Computed values

Compound  System  Method  Remark  Barrier height ΔE‡ relative to the infinitely separated molecule and glass [eV]
hydrogenated amorphous silicon carbon nitride (SiCN:H) with 39 at.% H (model composition Si36N22C28H54)  reaction Si-N + H2 → Si-H + H-N of one molecule with one Si-N bond, lowest-lying among such bonds considered  rev-vdW-DF2 on r²SCAN+rVV10 geometries  barely checked against measurements; the glass is a bond-switching model; probably about 0.2 eV too low, to judge by coupled cluster on molecules; the attacked bond doesn't fully break  1.54